First-principles data

an isolated pair of neutral He and W atoms (lowest electronic state found, positive if the W end is positive) was studied in scalar-relativistic r2SCAN, where its dipole moment at R = 2.4 Å equals -0.87 D, its dipole moment at R = 2.6 Å equals -0.62 D, its dipole moment at R = 2.8 Å equals -0.43 D and its dipole moment at R = 3 Å equals -0.29 D.
Within PBE0-D3(BJ), gaseous MoHCl3(NCMe)2 (NCMe: acetonitrile) is found to have a μ of 10.88 D, a HOMO eigenvalue of -5.81 eV, a calculated HOMO–LUMO gap of 3.49 eV, an E$_{ZPVE}$ of 277.3 kJ mol⁻¹, a standard molar entropy at 298 K of 543 J/(mol K) and a calculated harmonic wavenumber of the strongest IR absorption band of 353 cm⁻¹.